Computed values

r²SCAN predicts that TaMo2O6 (P4_2/mnm) has a formation energy of -2.38 eV/atom.
r²SCAN gives the (010) surface plane of Na3TaO4 (Pmn2_1) a surface energy of 0.40 J/m2.
r2SCAN+rVV10 predicts that LiN4 (I41/amd) has a volume of 11.8 Å³/atom.
r²SCAN predicts that the (331) surface of Rh2MnPb (Fm-3m) has a work function of 4.18 eV.